Compound  Symmetry  Case  Functional  Remark  Result
Ca2AlGeP  P21/m  neutral Al vacancy, 30-atom cell  hybrid DFT (HSE06)  doubtful  total magnetization of the cell 0.500 μ_B; highest spin magnetic moment among all atomic sites 0.182 μ_B
B2 VRu(110) surface  Pm-3m, #221  8.4 Å thick film  DFT (r2SCAN)  -  electron work function 4.69 eV